First-principles data

At the PBE level, orthorhombic ordered Hf0.75Ti0.25Si2 (space group C222) ((001) biaxial strain, ε = +3%) shows a maximum first-shell bond length around hafnium of 3.395 angstrom and an out-of-plane strain ε⊥ for the (001) orientation of -1.000 %.
According to LDA, Hf4SO7 (space group P1) has a maximum first-shell bond length around hafnium of 2.418 angstrom.
At the r2SCAN level, orthorhombic Hf1 O6 Pb2 Sn1 (space group Pmm2) ((010) biaxial strain, ε = +1%) shows a maximum first-shell bond length around hafnium of 2.131 angstrom and an out-of-plane strain ε⊥ for the (010) orientation of -0.726 %.
According to PBE, monoclinic Cr1 Hf2 N4 Ti1 (space group P2/m) ((100) biaxial strain, ε = +1.5%) has a maximum first-shell bond length around hafnium of 2.234 angstrom and an out-of-plane strain ε⊥ for the (100) orientation of -1.050 %.
According to PBEsol, monoclinic ordered Hf0.25Ti0.75Si (space group Pm) (uniaxial strain ε = -4.5% along [100]) has a maximum first-shell bond length around hafnium of 2.785 angstrom and a mean strain normal to the load axis of 1.198 %.
At the LDA level, orthorhombic Hf1 O4 V1 (space group Pmc2_1) shows a maximum first-shell bond length around hafnium of 2.090 angstrom.
According to PBEsol, orthorhombic Hf2 Y1 Zr1 (space group Pmm2) (uniaxial strain ε = +1.2% along [001]) has a maximum first-shell bond length around hafnium of 3.436 angstrom and a mean strain normal to the load axis of -0.277 %.
At the PBEsol level, HfZrO4 (space group Cmmm) (-1.5% biaxial strain in the (001) plane) shows a maximum first-shell bond length around hafnium of 2.080 angstrom and an out-of-plane strain ε⊥ for the (001) orientation of 1.022 %.
According to PBEsol, Hf2Ti5N7 (space group Immm) has a maximum first-shell bond length around hafnium of 2.239 angstrom.
At the PBEsol level, monoclinic C5 Hf6 (space group C2/m) ((001) biaxial strain, ε = +0.8%) shows a maximum first-shell bond length around hafnium of 2.347 angstrom and an out-of-plane strain ε⊥ for the (001) orientation of -0.424 %.
At the PBE level, Hf3ZrN2 (space group Amm2) (-3% biaxial strain in the (001) plane) shows a maximum first-shell bond length around hafnium of 2.269 angstrom and an out-of-plane strain ε⊥ for the (001) orientation of 1.916 %.
According to PBEsol, monoclinic Hf1 O8 Sn3 (space group C2/m) ((001) biaxial strain, ε = +2.4%) has a maximum first-shell bond length around hafnium of 2.090 angstrom and an out-of-plane strain ε⊥ for the (001) orientation of -3.093 %.
At the PBEsol level, orthorhombic Hf1 O5 W1 (space group Pmn2_1) ((010) biaxial strain, ε = +1%) shows a maximum first-shell bond length around hafnium of 2.159 angstrom and an out-of-plane strain ε⊥ for the (010) orientation of -0.502 %.
At the PBE+D3(BJ) level, HfZr2Se6 (space group C2/m) (+2.4% uniaxial strain along [100]) shows a maximum first-shell bond length around hafnium of 2.683 angstrom and a mean strain normal to the load axis of -0.415 %.
At the PBEsol level, HfTi8 (space group Amm2) shows a maximum first-shell bond length around hafnium of 3.054 angstrom.
According to PBE, monoclinic ordered Hf0.25Zr0.25Ti0.5O2 (space group Pm) (uniaxial strain ε = +1% along [001]) has a maximum first-shell bond length around hafnium of 2.152 angstrom and a mean strain normal to the load axis of -0.550 %.